DFT results

Mo_i in a-SiOCN:H (11% H), in charge state +1, mean value across supercells by r2SCAN (remark: not checked against measurements; the glass is a bond-switching model; an electronic state is unsure; a lower path may be missing) -> barrier to migrate 10 Å from its lowest site 2.02 eV
gaseous BMe3(PH3), name: trimethyl(phosphine)boron by PBE0-D3(BJ)//ωB97X-D3(BJ) (remark: not checked against measurements; the ion is at best metastable) -> anion vertical detachment energy (the anion is in loosely held pieces) 2.18 eV
Zr-O bond-breaking reaction in wet etching of Zr silicate by aqueous H₃PO₄ (cluster model Zr(OH)₃-OSi(OH)₃), 3 additional explicit H₂O, etchant at 1 mol L⁻¹, path starting with binding of the new group at the metal center by ωB97M-V/SMD//B3LYP-D4 (remark: this method missed its lab check; the metal has fewer neighbors than in many solids, so may react far more easily than its film; the metal may hold too few waters; ωB97M-V's barriers on metals are below measured ones; forms with a further bridge, which can be much lower, were left out) -> gas-phase electronic part of the Gibbs energy barrier at 25 °C -58.8 kJ/mol, continuum solvation part of the Gibbs energy barrier at 25 °C 109.2 kJ/mol, zero-point part of the Gibbs energy barrier at 25 °C -2.7 kJ/mol, thermal enthalpy part of the Gibbs energy barrier at 25 °C -3.3 kJ/mol, entropic (-TΔS) part of the Gibbs energy barrier at 25 °C 6.5 kJ/mol
amorphous Si₃N₄ with surface densities of 4.3 NH₂ and 4.3 NH per nm², reaction N-H* + HfCp(OMe)3 → N-Hf(C5H5)(OMe)2* + MeOH (HfCp(OMe)3 = (cyclopentadienyl)trimethoxohafnium), cell footprint 1.16 nm², gas pressure set to 10 Pa by transition-state theory on rev-vdW-DF2//r2SCAN+rVV10 (remark: this method missed its lab check on sticking probabilities; its edge-sharing tetrahedra may be unusually reactive; one patch of a glass that a learned potential made; the slab has a lower form) -> Arrhenius activation energy of the reaction from the adsorbed state (250 °C) 0.54 eV, log10 of the rate constant of the reaction from the adsorbed state in s⁻¹ (250 °C) 8.0, log10 of the reverse rate constant in s⁻¹ (250 °C) 12.9, log10 of the reaction probability per collision (250 °C) -6.0
clean Rh(111), surface Rh atom (bonded to 9 Rh, and to P of the adsorbate; level with the adsorbate-free surface's top heavy atom; one of 2 alike) beside reacted PCl3 (split into P (on Rh) and 3 × Cl (on Rh)), 1.01 nm⁻² coverage by r2SCAN+rVV10 (remark: other products may be lower) -> shortest bond length Rh-Rh 2.63 Å, longest bond length Rh-Rh 2.78 Å, bond length Rh-P (to the adsorbate) 2.21 Å
α-cristobalite SiO₂(101) with 4.9 Q³ silanols/nm², Si atom (in C4H11OSi; bonded to O and 2 C, and to O of the surface) of the adsorbed product of the step O-H* + SiMe3(OEt) → O-SiMe2(OEt)* + CH4, 0.61 nm⁻² coverage by PBEsol ΔSCF on r2SCAN+rVV10 geometries (remark: its lab check passed, but had no case like this; the product may have lower forms) -> core-level Si 2p3/2 binding energy (from the vacuum level of the adsorbate-free surface, calibrated to one measured line) 107.51 eV, core-level Si 2p3/2 binding-energy shift (relative to the substrate's own line) -0.90 eV
AlHf₂ (I4/mcm), geometry optimized at the r²SCAN level by PBEsol -> ballistic conductance per area (across the (001) plane) 0.704 ×10¹⁵ S/m², ballistic conductance per area (across the (100) plane) 0.473 ×10¹⁵ S/m², ballistic conductance per area (across the (110) plane) 0.480 ×10¹⁵ S/m², ballistic conductance per area (across the (101) plane) 0.662 ×10¹⁵ S/m², ballistic conductance per area (across the (111) plane) 0.623 ×10¹⁵ S/m²
clean W(110), reaction HfCl4 → HfCl3* + Cl* at a full inhibitor layer of diethyl sulfide (bound by Et2S → C2H5S* + C2H5*; 2.7 per nm²), simulation cell cross-section 1.48 nm² by r2SCAN+rVV10 (remark: not checked against measurements; the top may be a constrained point on the way into the layer) -> transition-state energy (relative to the separated reactants) 0.13 eV, shift of the transition-state energy by the inhibitor (inhibited less uninhibited surface, each at its best site) 3.15 eV
an isolated pair of neutral Kr and La atoms, lowest electronic state found, the interaction energy over the bare nuclei's repulsion by scalar-relativistic r2SCAN (remark: not checked against measurements; r2SCAN's free La atom has a configuration that isn't the lowest in CCSD(T)) -> screening function (1.8 Å apart) 0.000960, screening function (2 Å apart) 0.000547, screening function (2.2 Å apart) 0.000309, screening function (2.4 Å apart) 0.000164, screening function (2.6 Å apart) 8.28e-05, screening function (2.8 Å apart) 4.03e-05
amorphous oxide with a metal composition of In:Ga:Zn = 5:1:3, O atom (bonded to 3 In at 2.07 to 2.12 Å), melt-quench model no. 3, without defects by HSE06 on r2SCAN geometries (remark: such values missed their lab check; a learned potential made the glass) -> quadrupole coupling C_Q of ¹⁷O 5.19 MHz
wz-AlN with V_N at the 180° DW on (112̄0), (11-20) armchair IDB, defect in the +1 charge state, 107 Å² of wall per defect, wall constrained to stay flat while moving by HSE06 on r2SCAN+rVV10 geometries (remark: not checked against measurements) -> barrier for the same area of wall without the defect 2.017 eV
fragmentation of surface-bound Mo(NH)(CO)₃ into surface-bound Mo(NH)(CO)₂ and CO on the (001) face of beta-Mo₂N terminated by molybdenum and nitrogen by RPBE//rev-vdW-DF2 (remark: this method puts whole depositions too far uphill) -> reaction energy (each species adsorbed separately) -0.08 eV
bare a-InGaZnO₄, C atom (in C6H15InN; bonded to 3 H and In) of reacted (3-dimethylaminopropyl)dimethylindium (split into C6H15InN (on O) and CH3 (on In)), 0.86 nm⁻² coverage by PBEsol ΔSCF on r2SCAN+rVV10 geometries (remark: not checked against measurements; one small patch, and a learned potential made the glass; other products may be lower) -> core-level C 1s binding-energy shift (relative to C bonded to 3 H and In in gaseous InMe2(dmp)) 0.75 eV
Ruddlesden-Popper-type Sr₂TiO₄ with 1 La and 1 Al substituting for Sr and Ti, respectively, per 4 formula units, lowest arrangement found, stress-free, space group Pmm2, the ideal Ruddlesden-Popper cell's axes a ≤ b by PBEsol (remark: the same calculation in r2SCAN+rVV10 missed its lab check) -> soft-mode frequency along a 28 cm-1, soft-mode frequency along b 28 cm-1, soft-mode frequency along c 221 cm-1, soft-mode share of the ionic permittivity along a 0.28, soft-mode share of the ionic permittivity along b 0.28, soft-mode share of the ionic permittivity along c 0.36
clean Mo(110), reaction tBuCOOH → C5H9O* + O* + H* (in which further bonds part too; tBuCOOH = pivalic acid), simulation cell cross-section 1.12 nm² by rev-vdW-DF2//r2SCAN+rVV10 (remark: not checked against measurements; other bonds change too) -> reaction energy (from the separated reactants to the adsorbed products) -4.26 eV
an N dangling bond (backed by three Ga) with added H near the interface of Al2O3 on Al0.25Ga0.75N(0001), 1.2 Å into the Al0.25Ga0.75N from interface 2, the N face, (000-1), of Al0.25Ga0.75N against Al2O3 by r2SCAN (remark: one site in one model; shallow levels aren't counted; a lower structure may be missing) -> stable charge across the gap of Al0.25Ga0.75N 0.00 e
dissociation of [CuF₃(H₂O)]⁻ into [CuF₃(OH)]²⁻ and H⁺ in water by LC-ωPBE-D3(BJ)/SMD//B3LYP-D4 with no outer waters and a literature proton hydration energy (remark: the same calculation in ωB97M-V/SMD missed its lab check; the method's mean absolute error on like measurements is 4.1 log units) -> pKa at 25 °C 14.9
Ni₇Hf₃ (P1̄), structure optimized with r2SCAN, axes chosen so that c > b > a by PBEsol -> mean Fermi velocity 2.13 ×10⁵ m/s
yttrium-doped zinc blende GaN, 8.33 at.% on the cation sublattice, no applied stress, one SQS realization with cell contents Ga₄₄Y₄N₄₈ by r2SCAN (remark: not checked against measurements) -> lattice constant a 4.561 Å
a-SiCN:H (39 at.% H, Si₃₆N₂₂C₂₈H₅₄), reaction Si-CH3 + NH3 → Si-NH2 + CH4 of one molecule with one Si-CH3 bond, one bond selected for low E_product, r = 1.85 Å, θ(Si–C–X) = 108°/110°/114°, nearest neighbors of attacked Si: 2 N and 2 C, of leaving C: 3 H and 1 Si by r2SCAN+rVV10 (remark: barely checked against measurements; the glass is a bond-switching model; probably about 0.2 eV too low, to judge by coupled cluster on molecules) -> transition-state energy (relative to the free gas and the empty glass) 3.39 eV, activation barrier (from the molecule's lowest state beside the bond) 3.72 eV
rock-salt TiC (Fm-3m), vacancy of Ti by PBEsol (remark: not checked against measurements) -> change in formation energy at a hydrostatic volume change of -1.5% -30 meV, change in formation energy at a hydrostatic volume change of +1.5% 18 meV, change in formation energy at -2% biaxial strain in the (001) plane -152 meV, change in formation energy at +2% biaxial strain in the (001) plane -32 meV, change in formation energy at -1% strain under uniaxial stress along [100] -23 meV, change in formation energy at +1% strain under uniaxial stress along [100] -2 meV
C₈H₆O₄ in water, singlet, protonated at carboxyl O ×2; ligand, in any protonation state: phthalate by B3LYP-D4/C-PCM with no outer waters -> O-H bond length of the most positive H 0.976 Å, zero-point energy 340.0 kJ/mol
clean Pt(111), etch step CH3F(g) → CH3 (on 1 Pt) + F (on 1 Pt) (CH3F breaking its C-F bond), 1.07 nm^2 surface supercell by r2SCAN+rVV10 (remark: its electronic state is in doubt) -> F-C distance at the transition state (a bond that the reaction breaks) 1.92 Å, lower bound on the transition state's imaginary frequency 666 cm-1
normal spinel magnesium aluminate, Na_Al center by HSE06 (remark: the host's gap may be too narrow) -> transition level above valence band (-1/-2) 1.63 eV, transition level below conduction band (-1/-2) 5.55 eV
gas-phase ion-pair formation e⁻ + NEt → H2CN⁺ (rearranged) + CH3⁻ + e⁻, parent molecule: ethylnitrene by B2GP-PLYP-D3(BJ)//ωB97X-D3(BJ) (remark: not checked against measurements) -> thermochemical threshold energy at 0 K 8.30 eV
the gas-phase dissociative electron attachment e⁻ + P(CF3)3 → P(CF3)2 + CF3⁻ by r2SCAN-D4//ωB97X-D3(BJ) (remark: not checked against measurements) -> thermochemical threshold energy at 0 K 1.21 eV
amorphous oxide with a metal composition of In:Ga:Zn = 1:1:2, O atom (bonded to 4 In at 2.21 to 2.34 Å), melt-quench model no. 6, without defects by r2SCAN with semicore states (remark: such values missed their lab check; a learned potential made the glass) -> quadrupole coupling C_Q of ¹⁷O 4.44 MHz
nickel monoaluminide (NiAl) (Pm3̄m), [011]-oriented step edge on the aluminum-terminated (100) face, unreconstructed, one layer high, from the vicinal (6 -1 1) surface with terraces 12.2 Å wide, third lowest-energy edge termination in PBEsol at midway chemical potentials, whose least coordinated atom is Al with 4 neighbours, with 1 more Al atom per period than the crystal and its terraces would have by r2SCAN+rVV10 on rescaled PBEsol geometries (remark: this method missed its lab check; run without spin, though a magnetic state lies lower) -> step formation energy per period (chemical potentials midway between the pure elements' limits) 1328 meV, step formation energy per length (chemical potentials midway between the pure elements' limits) 328.8 meV/Å, step formation energy per period (Ni-rich, at pure Ni's chemical potential) 2017 meV, step formation energy per period (Al-rich, at pure Al's chemical potential) 639 meV
a free-standing (110) film of 8 cation layers cut from monoclinic (P21/c) HfO2, in-plane lattice relaxed, with areas as cut, bare by r2SCAN+rVV10 (remark: not checked against measurements) -> mean cation Bader charge in cation layer 1 (counted from the surface, mean of both faces) 2.58 e, mean cation Bader charge in cation layer 2 (counted from the surface, mean of both faces) 2.64 e, mean cation Bader charge in cation layer 3 (counted from the surface, mean of both faces) 2.65 e, mean cation Bader charge in cation layer 4 (counted from the surface, mean of both faces) 2.65 e
gas-phase dissociation ZnMe(hfac)⁺ → ZnMe⁺ + hfac, hfac: hexafluoroacetylacetonato by ωB97M-V//ωB97X-D3(BJ) (remark: not checked against measurements) -> dissociation energy at 0 K 2.20 eV
monoclinic zirconia (P2₁/c), P_O center, at the 4e position, surrounded by 3 zirconium and 1 oxygen atoms averaging 2.21 Å away by r2SCAN -> distance from the P atom to its nearest neighbour, Zr (charge -1) 2.40 Å, displacement of the P atom from the lattice site (charge -1) 0.92 Å
amorphous Al2SiO5, reaction Al-O + HF → Al-F + H-O of one molecule with one Al-O bond, at one 1.75 Å bond picked as typical, with the attacked Al bonded to 4 O, and the leaving O to 3 Al at angles of 93° and 146° to the bond by r2SCAN on r2SCAN+rVV10 geometries (remark: barely checked against measurements; a learned potential made the glass; other bonds change too; probably about 0.2 eV too low, to judge by coupled cluster on molecules; the search is unsure in glasses with a metal; a higher saddle may lie on the way) -> transition-state energy (relative to the free gas and the empty glass) 0.89 eV, activation barrier (from the molecule's lowest state beside the bond) 1.37 eV